An O atom (bonded to 4 In; to 3 In without the defect; 3.81 Å from the defect) at an O vacancy (charge 0; the missing O was bonded to 4 In; nearest metals In at 2.0 Å, In at 2.1 Å, In at 2.5 Å, In at 2.7 Å and Ga at 3.4 Å) in amorphous In-Ga-Zn oxide (In:Ga:Zn = 4:1:1) was studied in r²SCAN (remark: not checked against measurements; a learned potential made the glass; with the core hole its sign may differ), where its initial-state oxygen 1s core-electron binding energy minus its mean value in the film without defects equals -0.03 eV and its initial-state O 1s core-level shift (CLS) from the same atom's binding energy in the pristine structure equals 0.27 eV.